DFT results

Formula, Symmetry, Method, Resistivity from phonons at 300 K (in the basal plane) [μΩ cm], Resistivity from phonons at 300 K (along c) [μΩ cm], Electron-phonon coupling constant λ, Electrons' mean free path at 300 K [nm]
hexagonal NiSe, P6₃/mmc, PBEsol, 31.05, 19.10, 0.767, 4.184